Simulation summary

crystal; space group; theory; remark; formation energy [eV per atom]
InAl4P5; I-4; PBEsol; -; -0.50
Ba₄MgSe₅; R3̄m, no. 166; HSE06; -; -2.04
Sr2ZnO2ClBr; I4mm; GAM; -; -1.97
AgRb₂GaF₆; P3̄m1, no. 164; r2SCAN; -; -2.63
Sc₃Ru₂Si; P4/mmm, no. 123; PET-OMat-S (machine-learned potential); -; -0.62
Sr₄Po₃S; Pm3̄m, no. 221; r2SCAN+D3(BJ)-ATM; -; -1.88
AgCu₂SbS₄; I4̄2m, no. 121; LDA; -; -0.28
Zn₂Hg₂SeTe₃; Pmm2, no. 25; HSE06; -; -0.46
Ca2Mg3Cu; R-3m; PET-OMAD-S (machine-learned potential); -; -0.06
D022 VNi₃; -; r2SCAN; -; -0.22
Pb₂HgSTe₂; P3̄m1, no. 164; r2SCAN; -; -0.37
Mg2Sc2Au3Zn; P-4m2; PET-OMat-S (machine-learned potential); -; -0.66
ZrZn₃; P6₃/mmc, no. 194; BLYP; doubtful: it includes the strain energy of another functional's geometry; -0.29
NbMoGe₂Si₂; Amm2, no. 38; SevenNet-l3i5 (machine-learned potential); -; -0.28
Hf3TiC2Ge2; P3m1; HSE06; -; -0.89
BaLaRh₂Ge₂; P4mm, no. 99; PBEsol; -; -0.77